Computed values

Sn2Te3 (space group P1) (+1% biaxial strain in the (001) plane) was studied in HSE06, where its V/N equals 34.2 A^3/atom. Within optPBE-vdW, Ni5SnSb (space group P4/mmm) is found to have a V/N of 14.6 A^3/atom. Within PET-MAD-S 1.6+D3(BJ) (machine-learned potential), MgCd2Zn3S6 (space group P3m1) (P3m1 atomic arrangement with 14% mixed pairs) is found to have a V/N of 21.6 A^3/atom. AgCu2Sn4 (space group R-3m) was studied in PBEsol, where its computed band gap equals 0.00 eV. Within AM05, BaSn3S4 (space group Cmmm) is found to have a lowest Γ-point phonon frequency excluding acoustic modes (imaginary reported as negative) of -117.2 cm⁻¹. Within AM05, Hf3Zr2VN6 (space group P3m1) (ε_biax = -1% in the (0001) plane) is found to have a density of states N(E) averaged over approximately E_F ± 0.4 eV of 0.404 states/eV per atom. Within MACE-MPA-0 (machine-learned potential), In4Al3P4As3 (space group R3m) is found to have a V/N of 25.1 A^3/atom. CaV2O6 (space group P-31m) was studied in r2SCAN (remark: doubtful), where its electron effective mass m* equals 3.47 m_0. YHgPb (space group P63mc) was studied in PBEsol, where its enthalpy of formation equals -0.40 eV per atom. Within MACE-MPA-0 (machine-learned potential), Fe6Ga2N (space group Fm-3m) is found to have a lowest Γ-point phonon frequency excluding acoustic modes (imaginary reported as negative) of 106.1 cm⁻¹. BaPbTi2O6 (space group Amm2) (under 5 GPa) was studied in PBEsol, where its unit-cell parameter a equals 7.801 Å, its lattice parameter b equals 5.551 Å, its lattice parameter c equals 5.572 Å, its ρ equals 7.382 g/cc, its average nearest-neighbor distance equals 2.043 Å and its distance from titanium to the closest atom in its first coordination shell equals 1.877 Å. Within PBEsol+DMFT, In4CuO7 (space group C2/m) (at 4 GPa) is found to have a highest long-lived on-site d-electron moment in the paramagnetic (PM) phase of 0.260 Bohr magnetons, a maximum instantaneous local moment of a d shell of 0.828 Bohr magnetons and a quasiparticle mass renormalisation of 2.064. LiAuH2 (space group R-3m) was studied in RPA@r2SCAN, where its enthalpy of formation equals -0.21 eV per atom. Within PBEsol, TiCuGa2 (space group Cmcm) is found to have a V/N of 14.5 A^3/atom. Within HSE06, Ca6SnSiO2 (space group P4/mmm) (P4/mmm order with 33% unlike pairs) is found to have a ρ of 3.206 g/cc and an average nearest-neighbor distance of 2.571 Å. Within r2SCAN, PtS (space group P42/mmc) (+1.5% biaxial strain in the (001) plane) is found to have an electron effective mass m* of 1.03 m_0. Ca2Ir4ZnGa3 (space group P-4m2) was studied in optB88-vdW, where its computed band gap equals 0.00 eV. Within HSE06+D3, alpha-KrF2 is found to have a V/N of 20.0 A^3/atom. Within r2SCAN, MgCu5S5Se (space group P3m1) (ε_biax = +1.5% in the (0001) plane) is found to have a V/N of 18.8 A^3/atom. Within WC, YPdGeSi (space group Cmcm) is found to have a density of states N(E) averaged over approximately E_F ± 0.2 eV of 0.319 states/eV per atom. wurtzite HgSe was studied in r2SCAN, where its energy relative to the P63/mmc phase equals -101.7 meV atom⁻¹. Cr2Co3Ir3 (space group Fmmm) (under uniaxial strain of +2.25% in the [100] direction, other dimensions fixed) was studied in SOGGA (remark: doubtful), where its density of states N(E) averaged over approximately E_F ± 0.2 eV equals 0.979 states/eV per atom, its spin polarization P close to the Fermi level equals 36.89 % and its largest atomic spin magnetic moment equals 1.715 Bohr magnetons. HfMo3S6Te2 (space group P3m1) was studied in r2SCAN+D3(BJ), where its density of states N(E) averaged over approximately E_F ± 0.4 eV equals 0.171 states/eV per atom. Within PBEsol, Ti3Ni3PtBi4 (space group Cm) is found to have a computed direct band gap of 0.797 eV. Within LDA, K3AlF6 (space group I4/mmm) (remark: doubtful: it includes the strain energy of another functional's geometry) is found to have an enthalpy of formation of -3.27 eV per atom. Experiment gives K3AlF6 (I41/a) a formation enthalpy of -3358.1 kJ/mol. Sc3GaSe3S3 (space group R3) (constrained to the Sc3InSe3S3 lattice) was studied in HSE06, where its average nearest-neighbor distance equals 2.596 Å and its avg. NN distance at the Ga site (6 neighbors) equals 2.610 Å. Within r2SCAN, BeHg4Se3S2 (space group Imm2) (at 4 GPa) is found to have a unit-cell parameter a of 3.951 Å, a lattice parameter b of 4.003 Å, a lattice parameter c of 30.21 Å, a ρ of 7.732 g/cc, an average nearest-neighbor distance of 2.463 Å and a distance from sulfur to the closest atom in its first coordination shell of 2.195 Å. Within HSE06, CsRbV2N4 (space group F-43m) (-3.6% biaxial strain in the (001) plane) is found to have a V/N of 17.0 A^3/atom. NiPt2 (space group Cmmm) was studied in PBEsol+SOC, where its magnetic moment per atom equals 0.31 μB per atom. Pb3Mg3SSe5 (space group P3m1) (+3% shear deformation between [0001] and [1-100]) was studied in r2SCAN, where its computed band gap equals 0.74 eV. C8H18N2O4 (space group C2/m) (under 3 GPa) was studied in r2SCAN+D3(BJ) (remark: without LO-TO splitting), where its ω_max(Γ) equals 3174 cm⁻¹. Sn2Ge5Se3Te4 (space group Cm) (ε_biax = +3% in the (100) plane) was studied in PBEsol, where its energy relative to the unstrained structure equals 13.72 meV atom⁻¹ and its average in-plane stress (σ_xx + σ_yy)/2 (tensile > 0) equals 2.639 GPa.